Calculated properties

gas-phase dissociative ionization e⁻ + MgCp(NHtBu) → MgCp + NHtBu⁺ (rearranged) + 2 e⁻ / ωB97M-V//ωB97X-D3(BJ) (remark: not checked against measurements) / thermochemical threshold energy at 0 K: 8.31 eV